r2SCAN+rVV10 predicts that the reaction SiH2Cl2(g) → SiH2Cl* + Cl* (dissociative adsorption) at two neighbouring rebonded atoms at a step's foot (bare Si and bare Si) on otherwise H-covered Si(001)-(2×1) with SB steps (rebonded) (slab model with a 4.73 nm² lateral cell) has a transition-state interatomic distance of the Si–Si bond made in the reaction of 2.98 angstrom, a d(Cl–Si) at the TS (bond formed) of 2.38 angstrom, a TS bond length of the Si–Cl bond that is cleaved of 2.18 angstrom and a lower bound on the imaginary mode frequency at the first-order saddle point of 49 cm-1.